Calculated properties

crystal & case & method & remark & O 1s binding energy shift in the initial-state approximation, relative to the O mean in the pristine film [eV] & O 1s binding energy shift in the initial-state approximation, relative to the same atom without the defect [eV] \\
\hline
amorphous In-Zn oxide (In:Zn = 1:1) & O atom (bonded to 3 In; 1.50 Å from the defect) at interstitial H (charge +1; as a hydroxyl; nearest metals Zn at 2.2 Å, Zn at 2.4 Å, Zn at 2.5 Å, In at 2.6 Å and In at 2.7 Å) & r²SCAN & not checked against measurements; a learned potential made the glass; includes a lasting rearrangement of the glass; without the cell's charged background, about 0.2 eV higher per unit of positive charge; with the core hole its sign may differ & 0.25 & 0.10 \\